ZrSnSe2Te2, nanosheet, +3% in-plane biaxial strain by MACE-MPA-0 (machine-learned potential) → E_strain 14.50 meV atom⁻¹, avg. in-plane σ2D (tension > 0) 1.552 N/m
CdZnS2 (P3m1), under biaxial strain of -1% in the (11-20) plane by PBEsol → a-axis length 3.919 Å, c-axis lattice parameter 6.467 Å, theoretical density 4.624 g/cm3, average nearest-neighbour interatomic distance 2.363 Å, shortest Cd–X distance (X in the first shell) 2.477 Å, longest center-to-vertex distance in the Cd coordination polyhedron 2.502 Å